{"compound": "Ga2 Ge1 In2 Se6 Sn1", "space_group": "Amm2, orthorhombic", "system": "+2.25% biaxial strain in (001), no Poisson relaxation", "method": "GGA-PBEsol", "remark": "doubtful", "E_strained − E_unstrained [meV atom⁻¹]": 9.932}
{"compound": "In5 Li1 S4 Se4", "space_group": "P-42m, tetragonal", "system": "-2% uniaxial deformation along [110]", "method": "GGA-PBEsol", "E_strained − E_unstrained [meV atom⁻¹]": 2.217, "axial stress under uniaxial loading (tensile positive) [GPa]": -1.271}
{"compound": "barium copper arsenide BaCu4As2", "space_group": "R-3m, rhombohedral", "system": "-0.8% (0001) biaxial strain", "method": "PET-OMat-S (machine-learned potential)", "E_strained − E_unstrained [meV atom⁻¹]": 1.335, "mean in-plane stress (negative in compression) [GPa]": -1.472}
{"compound": "nickel aluminum phosphide Ni12AlP3", "space_group": "P4/mmm, tetragonal", "system": "+0.8% (100) biaxial strain", "method": "PET-MAD-S 1.6 (machine-learned potential)", "E_strained − E_unstrained [meV atom⁻¹]": 1.273, "mean in-plane stress (negative in compression) [GPa]": 2.345}
{"compound": "chalcopyrite CdGeAs2", "space_group": "I-42d, tetragonal", "system": "-2.4% (100) biaxial strain", "method": "GGA-PBEsol", "E_strained − E_unstrained [meV atom⁻¹]": 7.785, "mean in-plane stress (negative in compression) [GPa]": -2.084}
{"compound": "hexagonal perovskite BaNiO3", "system": "+2% biaxial strain in (0001), no Poisson relaxation", "method": "HSE06 hybrid DFT", "remark": "doubtful: two programs disagree under PBEsol", "E_strained − E_unstrained [meV atom⁻¹]": 6.596}
{"compound": "SnZnSSe", "space_group": "P3m1", "system": "+3% biaxial strain in the (0001) plane", "method": "rev-vdW-DF2", "remark": "doubtful: two programs disagree under rev-vdW-DF2", "E_strained − E_unstrained [meV atom⁻¹]": 13.10}
{"compound": "Ti-W-Al compound Ti6W5Al", "space_group": "Immm, orthorhombic", "system": "+3% [100] uniaxial strain, lateral dimensions fixed", "method": "EAM (force field)", "E_strained − E_unstrained [meV atom⁻¹]": 14.80, "axial stress under uniaxial loading (tensile positive) [GPa]": 9.182}